With PBEsol on HSE06 geometries, we obtain for W on Hf's site next to Zr on Hf's site in monoclinic HfO2 in P21/c (charge 0, spin 1, about C1 symmetry) a total hafnium spin population of 0.10 electrons, a total oxygen spin population of 0.50 electrons, a total tungsten spin population of 1.38 electrons and a total zirconium spin population of 0.03 electrons.
Calculations on gaseous Ni(MeCp)2 (name: bis(methylcyclopentadienyl)nickel) with G0W0@ωB97X-D3(BJ)//ωB97X-D3(BJ) (remark: not checked against measurements) yield a binding energy of occupied level 7, counted from the highest, with levels of like energy grouped of 9.9 eV, a binding energy of occupied level 8, counted from the highest, with levels of like energy grouped of 10.3 eV, a binding energy of occupied level 9, counted from the highest, with levels of like energy grouped of 11.7 eV, a binding energy of occupied level 10, counted from the highest, with levels of like energy grouped of 12.1 eV, a binding energy of occupied level 11, counted from the highest, with levels of like energy grouped of 12.2 eV and a binding energy of occupied level 12, counted from the highest, with levels of like energy grouped of 12.3 eV.